Calculated properties

We ran BEEF-vdW on rescaled rev-vdW-DF2 geometries on Mg substituting for one Ni atom at a depth of 0.3 Å in Ni/Si-terminated NiSi(111) (axes b < a < c, Mg relaxes off the site) (remark: the same calculation in rev-vdW-DF2 missed its lab check on pure metals) and found that its E_sub (Mg from Mg(s), Ni to FM Ni(s)) is 0.64 eV and its segregation energy ΔE_seg referenced to a like site 4.0 Å beneath the surface (negative values favour this site) is -1.77 eV. When Mg-substituted Cu(111) (one host atom replaced in the top layer) is calculated with RPBE on rescaled rev-vdW-DF2 geometries (remark: the same calculation in rev-vdW-DF2 missed its lab check on pure metals), the Mg_Cu defect formation energy with chemical potentials from solid Mg and solid Cu is -0.45 eV and the segregation energy ΔE_seg referenced to a like site 4.1 Å beneath the surface (negative values favour this site) is -0.36 eV. When substitutional In at the Sc site 4.9 Å below the Al/Sc-terminated Al₃Sc(111) surface is calculated with rev-vdW-DF2 (remark: this method missed its lab check on pure metals), the ΔE_sub (In from InH₃(g) − 3/2 H₂(g), Sc to Sc(s)) is 1.34 eV. We ran r²SCAN+rVV10 on rescaled rev-vdW-DF2 geometries on Al in place of one Si atom 0.5 Å below the Si-terminated tetragonal MoSi2(112) surface (remark: the same calculation in rev-vdW-DF2 missed its lab check on pure metals) and found that its Al_Si defect formation energy with chemical potentials from solid Al and solid Si is -0.03 eV and its segregation energy ΔE_seg referenced to a like site 4.4 Å beneath the surface (negative values favour this site) is -0.15 eV. We ran RPBE on rescaled rev-vdW-DF2 geometries on P in place of one Ni atom 2.0 Å below the ferromagnetic Ni(111) surface (remark: the same calculation in rev-vdW-DF2 missed its lab check on pure metals) and found that its incorporation energy of P in place of Ni (P supplied by gaseous PH₃ minus 3/2 H₂, removed atom added to the ferromagnetic Ni crystal) is -0.66 eV and its segregation energy ΔE_seg referenced to a like site 4.0 Å beneath the surface (negative values favour this site) is 0.01 eV. We ran r²SCAN+rVV10 on rescaled rev-vdW-DF2 geometries on substitutional N at the Ti site 0.2 Å below the Si/Ti-terminated Ti₅Si₃(0001) surface (N relaxes off the site) (remark: the same calculation in rev-vdW-DF2 missed its lab check on pure metals; the slab may have a lower magnetic state) and found that its ΔE_sub (N from NH₃(g) − 3/2 H₂(g), Ti to Ti(s)) is -0.89 eV and its segregation energy ΔE_seg referenced to a like site 5.1 Å beneath the surface (negative values favour this site) is -1.80 eV. We ran PBEsol on r²SCAN geometries on gold in place of an tungsten atom in amorphous W₂N (mean over sites) (remark: not checked against measurements; a learned potential made the glass) and found that its ΔE_sub, reference: bulk Au, bulk W is 0.65 eV. We ran PBEsol on r²SCAN geometries on ruthenium in place of an niobium atom in amorphous Ni₆₀Nb₄₀ (mean over sites) (remark: not checked against measurements; a learned potential made the glass; only 2 sites gave a value) and found that its ΔE_sub, reference: bulk Ru, bulk Nb is 0.17 eV. We ran rev-vdW-DF2 on Ni in place of one Ta atom 3.3 Å below the Si-terminated TaSi2(10-12) surface (remark: this method missed its lab check on pure metals) and found that its E_sub (Ni replacing Ta, vs. solid Ta and FM solid Ni) is 1.70 eV and its segregation energy ΔE_seg referenced to a like site 4.2 Å beneath the surface (negative values favour this site) is -0.65 eV. We ran BEEF-vdW on rescaled rev-vdW-DF2 geometries on Sn in place of one Ir atom in the top plane of the stepped Ir(211) surface (remark: the same calculation in rev-vdW-DF2 missed its lab check on pure metals) and found that its formation energy of substitutional Sn on the Ir site (relative to bulk solid α-Sn and Ir) is -2.21 eV and its segregation energy ΔE_seg referenced to a like site 4.6 Å beneath the surface (negative values favour this site) is -2.96 eV. When C substituting for one Al atom at a depth of 4.1 Å in Al/Co-terminated CoAl(110) (C relaxes off the site) is calculated with RPBE on rescaled rev-vdW-DF2 geometries (remark: the same calculation in rev-vdW-DF2 missed its lab check on pure metals), the ΔE for host + CH₄(g) → host with C in place of one Al + 2 H₂(g) + Al(s) is 5.16 eV. We ran rev-vdW-DF2 on the (112) slab of tetragonal WSi₂ with one Ru atom substituted at the W site 3.1 Å below its Si-terminated surface (remark: this method missed its lab check on pure metals) and found that its Ru_W defect formation energy with chemical potentials from solid Ru and solid W is -0.50 eV and its segregation energy ΔE_seg referenced to a like site 5.1 Å beneath the surface (negative values favour this site) is -0.16 eV. We ran rev-vdW-DF2 on Cu in place of one Ru atom 3.9 Å below the stepped Ru(10-15) surface (remark: this method missed its lab check on pure metals) and found that its Cu_Ru defect formation energy with chemical potentials from solid Cu and solid Ru is 0.84 eV. We ran BEEF-vdW on rescaled rev-vdW-DF2 geometries on N in place of one Rh atom in the top plane of the Rh(111) surface (N relaxes off the site) (remark: the same calculation in rev-vdW-DF2 missed its lab check on pure metals; metastable, as the impurity lies lower away from the site) and found that its ΔE_sub (N from NH₃(g) − 3/2 H₂(g), Rh to Rh(s)) is 2.08 eV and its segregation energy ΔE_seg referenced to a like site 4.3 Å beneath the surface (negative values favour this site) is -1.66 eV. We ran r²SCAN+rVV10 on rescaled rev-vdW-DF2 geometries on Ge in place of one Mo atom in the top plane of the Mo(100) surface (remark: the same calculation in rev-vdW-DF2 missed its lab check on pure metals) and found that its Ge_Mo defect formation energy with chemical potentials from solid Ge and solid Mo is -1.79 eV and its segregation energy ΔE_seg referenced to a like site 4.6 Å beneath the surface (negative values favour this site) is -2.16 eV. We ran r²SCAN+rVV10 on rescaled rev-vdW-DF2 geometries on Ta_Ti in TiSi₂(111) (C54 phase, Si-terminated, site depth 4.7 Å) (axes a < b < c) (remark: the same calculation in rev-vdW-DF2 missed its lab check on pure metals; the clean surface is partly reconstructed) and found that its Ta_Ti defect formation energy with chemical potentials from solid Ta and solid Ti is 0.26 eV. When Cl in place of one Si atom in the top plane of the Si-terminated IrSi(011) surface (axes b < a < c, Cl relaxes off the site) is calculated with BEEF-vdW on rescaled rev-vdW-DF2 geometries (remark: the same calculation in rev-vdW-DF2 missed its lab check on pure metals), the substitution energy ΔE_sub (Cl source: HCl gas minus 0.5 H₂, Si sink: solid Si) is 1.25 eV. When Mo substituting for one Si atom at a depth of 3.1 Å in Si-terminated PtSi(011) (axes b < a < c, Mo relaxes off the site) is calculated with rev-vdW-DF2 (remark: this method missed its lab check on pure metals; a host atom moved far off its site), the Mo_Si defect formation energy with chemical potentials from solid Mo and solid Si is 2.61 eV and the segregation energy ΔE_seg referenced to a like site 5.1 Å beneath the surface (negative values favour this site) is -0.54 eV. When a single Ta dopant replacing a host atom 2.2 Å under the W(110) surface is calculated with BEEF-vdW on rescaled rev-vdW-DF2 geometries (remark: the same calculation in rev-vdW-DF2 missed its lab check on pure metals), the Ta_W defect formation energy with chemical potentials from solid Ta and solid W is -0.46 eV and the segregation energy ΔE_seg referenced to a like site 4.4 Å beneath the surface (negative values favour this site) is 0.02 eV. We ran BEEF-vdW on rescaled rev-vdW-DF2 geometries on Zr in place of one Si atom 1.4 Å below the Si-terminated NiSi2(111) surface (remark: the same calculation in rev-vdW-DF2 missed its lab check on pure metals; a host atom moved far off its site) and found that its Zr_Si defect formation energy with chemical potentials from solid Zr and solid Si is 0.34 eV and its segregation energy ΔE_seg referenced to a like site 4.6 Å beneath the surface (negative values favour this site) is 0.18 eV. When W in place of one Pd atom 3.9 Å below the Pd(100) surface is calculated with rev-vdW-DF2 (remark: this method missed its lab check on pure metals), the W_Pd defect formation energy with chemical potentials from solid W and solid Pd is -1.50 eV. When Sb in place of one Ta atom 1.3 Å below the Al-terminated Al3Ta(110) surface (Sb relaxes off the site) is calculated with RPBE on rescaled rev-vdW-DF2 geometries (remark: the same calculation in rev-vdW-DF2 missed its lab check on pure metals), the ΔE_sub (Sb from SbH₃(g) − 3/2 H₂(g), Ta to Ta(s)) is 0.73 eV and the segregation energy ΔE_seg referenced to a like site 4.0 Å beneath the surface (negative values favour this site) is -1.19 eV. We ran RPBE on rescaled rev-vdW-DF2 geometries on Zn in place of one Co atom in the top plane of the ferromagnetic Co(0001) surface (remark: the same calculation in rev-vdW-DF2 missed its lab check on pure metals) and found that its E_sub (Zn from Zn(s), Co to FM Co(s)) is -0.46 eV and its segregation energy ΔE_seg referenced to a like site 4.0 Å beneath the surface (negative values favour this site) is -0.67 eV. When one titanium atom incorporated on the molybdenum sublattice of Mo₃Si at 0.6 Å below the silicon-terminated (110) face is calculated with rev-vdW-DF2 (remark: this method missed its lab check on pure metals), the Ti_Mo defect formation energy with chemical potentials from solid Ti and solid Mo is -1.11 eV and the segregation energy ΔE_seg referenced to a like site 4.1 Å beneath the surface (negative values favour this site) is -0.26 eV. We ran BEEF-vdW on rescaled rev-vdW-DF2 geometries on the γ-TiAl(110) slab with one Hf-for-Al substitution 5.5 Å from its Al-terminated surface (indices of the four-atom cell) (remark: the same calculation in rev-vdW-DF2 missed its lab check on pure metals) and found that its Hf_Al defect formation energy with chemical potentials from solid Hf and solid Al is 1.43 eV. We ran PBEsol on r²SCAN geometries on Nb on Ta's site in amorphous Ta2N (mean over sites) (remark: not checked against measurements; a learned potential made the glass) and found that its ΔE_sub, reference: bulk Nb, bulk Ta is -0.09 eV. We ran r2SCAN on magnesium in place of an tantalum atom in amorphous TaC (mean over sites) (remark: not checked against measurements; a learned potential made the glass) and found that its ΔE_sub, reference: bulk Mg, bulk Ta is 1.45 eV. We ran RPBE on rescaled rev-vdW-DF2 geometries on a single Cu dopant replacing a host atom 2.4 Å under the Al(111) surface (remark: the same calculation in rev-vdW-DF2 missed its lab check on pure metals) and found that its Cu_Al defect formation energy with chemical potentials from solid Cu and solid Al is -0.10 eV and its segregation energy ΔE_seg referenced to a like site 4.7 Å beneath the surface (negative values favour this site) is 0.01 eV. When Ru on Ta's site in amorphous Ru50Ta50 (mean over sites) is calculated with r2SCAN (remark: not checked against measurements; a learned potential made the glass; only 2 sites gave a value), the ΔE_sub, reference: bulk Ru, bulk Ta is 0.26 eV. When I in place of one Nb atom 4.1 Å below the Si-terminated NbSi2(10-12) surface (I relaxes off the site) is calculated with rev-vdW-DF2 (remark: this method missed its lab check on pure metals; a host atom moved far off its site), the substitution energy ΔE_sub (I source: HI gas minus 0.5 H₂, Nb sink: solid Nb) is 5.76 eV. We ran r²SCAN+rVV10 on rescaled rev-vdW-DF2 geometries on Sn_Ru in RuSi(110) (CsCl type, Ru/Si termination, depth 4.2 Å) (remark: the same calculation in rev-vdW-DF2 missed its lab check on pure metals) and found that its formation energy of substitutional Sn on the Ru site (relative to bulk solid α-Sn and Ru) is 5.41 eV. When potassium in place of an tantalum atom in amorphous Ta₃₆Si₁₄N₅₀ (mean over sites) is calculated with PBEsol on r²SCAN geometries (remark: not checked against measurements; a learned potential made the glass; only 1 site gave a value), the ΔE_sub, reference: bulk K, bulk Ta is 3.19 eV.